Simulation summary

rev-vdW-DF2 on r²SCAN+rVV10 geometries gives one N atom on a free-standing graphene sheet bearing a Stone–Wales defect (remark: barely checked against measurements; bonds of the sheet break open; new bonds form within the sheet) a deepest-site binding energy relative to ½ N2 (negative if favourable) of 1.45 eV and an energy relative to an adatom on the pristine sheet, at its deepest site of -2.89 eV.